First-principles data

compound & space group & case & functional & remark & result \\
\hline
KYIrO4 & I4mm & - & SevenNet-l3i5 (machine-learned potential) & without LO-TO splitting & ω_max(Γ) 635 cm-1 \\
MgSiN2 & P3m1 & - & PBE+D3(BJ) & doubtful & directionally averaged hole effective mass (harmonic mean) 1.006 m₀ \\
In5Ga3Te3Se5 & Cm & -1% uniaxial strain parallel to [010] & SevenNet-l3i5+D3(BJ) (machine-learned potential) & - & cell volume per atom 30.0 Å3/atom \\
MoWO6 & Amm2 & (001) biaxial strain, ε = +0.8% & GGA-PBEsol & - & cell volume per atom 14.1 Å3/atom \\